Computed values

LDA gives the (010) surface of LaSeO3F (space group P-1) (13.4 Å film) an electron affinity of 1.62 eV.